Ca-Pt-Ga compound CaPtGa (Pnma), +2% [100] uniaxial strain, lateral dimensions fixed | r2SCAN | average nearest-neighbor distance: 2.741 Å | shortest Pt nearest-neighbour distance: 2.606 Å | first-shell Pt bond distance (max.): 2.667 Å
Ni-Ag-Cu-Al compound Ni2AgCuAl2 (Amm2), (001) in-plane biaxial strain of +3.6%, no out-of-plane cell relaxation | PBEsol | average nearest-neighbor distance: 2.481 Å | shortest Al nearest-neighbour distance: 2.459 Å | first-shell Al bond distance (max.): 3.201 Å